Calculated properties

Task: estimate the HSE06-D3(BJ) on r2SCAN+rVV10 geometries result for a 180°-rotated stack of monolayer MgCl2 on monolayer ZrS2 with AbC CbA registry (stacking listed bottom to top, anions in uppercase, layers strained to a common in-plane lattice constant) (remark: not checked against measurements; sensitive to the layer spacing, which this method didn't relax).
Answer: total energy relative to the AbC AcB stacking 77.55 meV per unit cell

Task: estimate the r2SCAN+rVV10 result for a bilayer of BiTeI (Te-Bi-I from the bottom) with its upper layer shifted 1/6 of the cell's long diagonal from AbC CbA stacking (sites lettered from the bottom, anions in capitals, AbC AcB is at 1/3) (remark: not checked against measurements).
Answer: total energy relative to the AbC AcB stacking 56.29 meV per unit cell, interlayer distance between facing atomic planes 3.774 angstrom and electrostatic potential of the top vacuum region relative to the bottom one -757.7 mV